| Formula | Space group | System | Method | Remark | Result | experiment |
|---|---|---|---|---|---|---|
| SrAu4In | F-43m, no. 216 | - | hybrid DFT (HSE06) | doubtful: it includes the strain energy of another functional's geometry | heat of formation -0.42 eV/atom | - |
| Mg2Y | I4/mmm, no. 139 | - | DFT-LDA | - | Debye temperature derived from elastic moduli 325.4 K | - |
| YAu4In | Cmmm, no. 65 | - | optB86b-vdW | - | D(E) averaged from about 0.2 eV below to about 0.2 eV above E_F 0.343 states/eV per atom | - |
| LiAuCl2 | I-42d, no. 122 | - | DFT (r2SCAN) | - | computed band gap 1.49 eV | - |
| HfZrNbN3 | P63mc | - | OFR2 | - | heat of formation -1.75 eV/atom | - |
| Tl2H2I3Br | Fmm2, no. 42 | (001) biaxial strain, ε = -1% | hybrid DFT (HSE06) | - | volume per atom 33.7 Å³ per atom | - |
| ScPdGaAl4 | P4/mmm, no. 123 | - | PET-MAD-S 1.6 (machine-learned potential) | - | single-crystal elastic constant C44 51.35 GPa; ν_H 0.246; longitudinal wave velocity of the polycrystalline aggregate 5.876 km/s; polycrystalline shear wave velocity 3.408 km/s; Debye temperature derived from elastic moduli 437.8 K | - |
| TiSn2SSe5 | P3m1, no. 156 | - | mBEEF | - | electron band mass 0.74 m_e | - |
| MgZn7SSe7 | P3m1, no. 156 | - | PBEsol+U | - | electron band mass 0.12 m_e | - |
| AlB3P2Bi2 | Cmm2, no. 35 | - | DFT (r2SCAN) | - | volume per atom 18.1 Å³ per atom | - |
| Mg3ZnO4 | P-6m2 | +1.5% biaxial strain in the (0001) plane | DFT (PBEsol) | - | computed band gap 2.25 eV | - |
| Ra2MgSeO6 | Fm-3m, no. 225 | - | PET-MAD-S 1.6 (machine-learned potential) | without LO-TO splitting | highest phonon wavenumber at q = 0 (without LO–TO splitting) 623 cm-1 | - |
| LaPdGeP | P4/nmm | - | MACE-MPA-0 (machine-learned potential) | without LO-TO splitting | highest phonon wavenumber at q = 0 (without LO–TO splitting) 357 cm-1 | - |
| CsCl-type VRu | - | - | DFT (r2SCAN) | - | computed band gap 0.00 eV | band gap 0 eV (CsCl type, a metal, no gap) |
| Li2AuBr | Fm-3m | - | PBEsol+SOC | doubtful: the gap is so narrow that the bands may be crossed or inverted | computed lowest direct bandgap 0.066 eV | - |
| Ta3TiV2Cu2 | Pmm2, no. 25 | - | r2SCAN+D3(BJ) | - | heat of formation 0.09 eV/atom | - |